Simulation summary

* orthorhombic ordered W0.5Mo0.5C [Pmm2]: r²SCAN computed E_g (with SOC) 0.00 eV; vs lab value: W0.5Mo0.5C (hexagonal, P-6m2): band gap = 0 eV (a metal, no gap)
* orthorhombic Au5Sb [Cmmm]: HSE06 computed E_g (with SOC) 0.00 eV
* La6CoIrSn2 [C2/m]: r²SCAN computed E_g (with SOC) 0.00 eV
* MoFe2Pt8 [C2/m]: r²SCAN computed E_g (with SOC) 0.00 eV